DFT results

[r2SCAN ΔSCF on r2SCAN+rVV10 geometries] bare α-Al2O3(0001), surface Al atom (bonded to 3 O, and to Cl of the adsorbate; 0.5 Å above the adsorbate-free surface's top heavy atom) beside the adsorbed product of the step HfCl4 → HfCl3* + Cl*, coverage 0.73 per nm² (remark: its lab check passed, but had no case like this; its calibration, in a metal, may not carry over; the product may have lower forms): EB(Al 2p3/2) (adsorbate-free surface E_vac = 0, calibrated to one experimental line) = 77.81 eV